Computed values

Q: What does r2SCAN give for monoclinic ordered K$_{0.5}$Li$_{0.5}$O (space group C2/m)?
A: The total magnetic moment per atom is 0.00 Bohr magnetons per atom.

Q: What does r2SCAN+rVV10 give for orthorhombic La$_{2}$Yb$_{2}$Te$_{5}$ (space group Pmc2$_{1}$) (remark: the magnetic order is undecided)?
A: The total magnetic moment per atom is 0.00 Bohr magnetons per atom.

Task: estimate the r2SCAN result for rhombohedral Hf$_{4}$N$_{3}$ (space group R3m).
Answer: total magnetic moment per atom 0.10 Bohr magnetons per atom

Task: estimate the LDA result for hexagonal ZrTiVMn$_{3}$ (space group P6$_{3}$mc).
Answer: total magnetic moment per atom 0.00 Bohr magnetons per atom

Task: estimate the r2SCAN+U+rVV10 result for monoclinic Hg$_{2}$MnF$_{6}$ (space group P2$_{1}$/c).
Answer: total magnetic moment per atom 0.00 Bohr magnetons per atom

Task: estimate the r2SCAN+rVV10 result for monoclinic Rb$_{8}$PbGe$_{3}$S$_{12}$ (space group Cm).
Answer: total magnetic moment per atom 0.00 Bohr magnetons per atom

Task: estimate the r2SCAN+rVV10 result for MgPNS2 (space group P21/c).
Answer: total magnetic moment per atom 0.00 Bohr magnetons per atom

Task: estimate the r2SCAN+rVV10 result for monoclinic PbTiO$_{4}$ (space group C2/c).
Answer: total magnetic moment per atom 0.00 Bohr magnetons per atom